Simulation summary

- ZrNb2MoN4 (Cm), +1% equibiaxial strain in (100): DFT (PBE) density of states within about 0.2 eV of the Fermi level 0.357 states/eV per atom, energy relative to the unstrained cell 3.640 meV/atom, mean in-plane stress, positive in tension 5.184 GPa
- GeSb2STe3 (Imm2): SevenNet-0 (machine-learned potential) (remark: without LO-TO splitting) highest zone-center phonon frequency 200 cm-1
- Ge3Si (R-3m), +1.5% shear strain between [11-20] and [1-100]: Tersoff (force field) energy relative to the unstrained cell 0.929 meV/atom, shear stress 0.903 GPa
- B2 PdMn (Pm-3m): SCAN (remark: doubtful: it includes the strain energy of another functional's geometry) formation energy -0.43 eV/atom
- AuSn (P3m1): DFT (PBE) density 10.40 g/cm³, mean distance to the nearest neighbour 2.892 Å, lattice constant a 4.279 Å, lattice constant c 19.06 Å, mean distance from the Sn site to its first shell of neighbours 3.129 Å; vs measured: AuSn (δ, P63/mmc): density 11700 kg/m³
- Ga2InN3 (Immm): DFT (PBEsol) volume 10.5 Å³/atom
- Pt2Pd2GeNi (Pmmm): SevenNet-l3i5 (machine-learned potential) (remark: without LO-TO splitting) highest zone-center phonon frequency 253 cm-1
- NbMoN2 (P3m1): DFT-LDA (remark: doubtful: it includes the strain energy of another functional's geometry) formation energy -1.15 eV/atom
- PbGeSb2TeSe4 (Cm): PET-OMat-S (machine-learned potential) lowest optical phonon at the zone centre (negative if imaginary) -83.86 cm⁻¹
- cubic BaZrO3 (Pm-3m), biaxially strained by +3% in the (001) plane, cell otherwise fixed: AM05 mean electron effective mass 0.50 m_e
- rock salt TiN: DFT (PBEsol) formation energy -1.96 eV/atom; vs measured: formation enthalpy -336.4 kJ/mol, or -1.743 eV/atom (cubic, 298 K)
- ScZnInC2 (P-4m2): DFT (PBE) lowest optical phonon at the zone centre (negative if imaginary) 42.47 cm⁻¹